Formula	System	Functional	Remark	Result
amorphous Ga-Zn-O with Ga:Zn = 5:1	Ga atom (bonded to 4 O; 3.77 Å from the defect) at an O vacancy with one H 3.9 Å away (charge -1; as H on metal; the missing O was bonded to 2 Ga and 2 Zn; the metals nearest to the vacant site are Ga at 1.4 Å, Ga at 1.7 Å, Ga at 2.1 Å, Ga at 3.0 Å and Ga at 3.6 Å)	LAK on r2SCAN geometries	such values missed their lab check; a learned potential made the glass; metals trap two of the electrons	⁷¹Ga quadrupole coupling constant (C_Q) 14.7 MHz
amorphous Ga-Zn-O with Ga:Zn = 1:1	Ga atom (bonded to 4 O; 3.36 Å from the defect) at an O vacancy (charge +2; the missing O was bonded to 4 Zn; nearest metals Zn at 2.3 Å, Zn at 2.5 Å, Zn at 2.7 Å, Zn at 2.7 Å and Ga at 3.3 Å)	HSE06 on r2SCAN geometries	such values missed their lab check; a learned potential made the glass	⁷¹Ga quadrupole coupling constant (C_Q) -9.1 MHz
amorphous In-Ga-O with In:Ga = 1:1	Ga atom (bonded to 4 O at 1.82 to 1.94 Å), no defects, quench #8	r2SCAN with semicore states	such values missed their lab check; a learned potential made the glass	⁷¹Ga quadrupole coupling constant (C_Q) -16.8 MHz
amorphous-phase Ga2O3	Ga atom (bonded to 4 O; 3.78 Å from the defect) at an O vacancy (charge +2; the missing O was bonded to 2 Ga; nearest metals Ga at 2.5 Å, Ga at 2.9 Å, Ga at 3.2 Å, Ga at 3.4 Å and Ga at 3.6 Å)	LAK on r2SCAN geometries	such values missed their lab check; a learned potential made the glass; includes a lasting rearrangement of the glass	⁷¹Ga quadrupole coupling constant (C_Q) -17.4 MHz
amorphous InGaZnO_x (In/Ga/Zn molar ratio 1/4/1)	Ga atom (with a share of the trapped electrons; neighbours O at 1.90, 1.95 and 1.97 Å; nearest metal Ga at 2.46 Å; 1.67 Å from the defect) at an O vacancy (charge 0; the missing O was bonded to 3 Ga; nearest metals Ga at 1.4 Å, Ga at 1.7 Å, Ga at 2.0 Å, Ga at 3.3 Å and Ga at 3.7 Å)	HSE06 on r2SCAN geometries	such values missed their lab check; a learned potential made the glass; includes a lasting rearrangement of the glass	⁷¹Ga quadrupole coupling constant (C_Q) -27.7 MHz; quadrupolar asymmetry parameter η_Q 0.86
amorphous In-Ga-O with In:Ga = 1:2	Ga atom (bonded to 5 O; to 4 O without the defect; 2.13 Å from the defect) at an O vacancy holding one H (charge -1; as H on metal; the missing O was bonded to 3 Ga; nearest metals Ga at 1.9 Å, Ga at 2.1 Å, Ga at 2.4 Å, Ga at 2.7 Å and Ga at 3.4 Å)	r²SCAN	such values missed their lab check; a learned potential made the glass; it may ionize in a larger cell; metals trap two of the electrons, and in HSE06 such forms are almost never as stable as charge +1; the sign means little, as η is near 1	⁷¹Ga quadrupole coupling constant (C_Q) -15.7 MHz; quadrupolar asymmetry parameter η_Q 0.95
amorphous Ga-Zn-O with Ga:Zn = 2:1	Ga atom (bonded to 4 O; 2.92 Å from the defect) at interstitial H (charge -1; as a hydroxyl; nearest metals Ga at 2.4 Å, Ga at 2.6 Å, Ga at 2.8 Å, Ga at 2.9 Å and Ga at 3.1 Å)	LAK on r2SCAN geometries	such values missed their lab check; a learned potential made the glass; metals trap two of the electrons; the sign means little, as η is near 1	⁷¹Ga quadrupole coupling constant (C_Q) 14.3 MHz
amorphous In-Ga-O with In:Ga = 1:5	Ga atom (bonded to 5 O; 3.77 Å from the defect) at an O vacancy holding two H (charge +2; as one H on metal and a hydroxyl; the missing O was bonded to 1 In and 2 Ga; nearest metals Ga at 1.8 Å, Ga at 1.9 Å, In at 2.3 Å, Ga at 3.1 Å and Ga at 3.3 Å)	HSE06 on r2SCAN geometries	such values missed their lab check; a learned potential made the glass	⁷¹Ga quadrupole coupling constant (C_Q) -12.6 MHz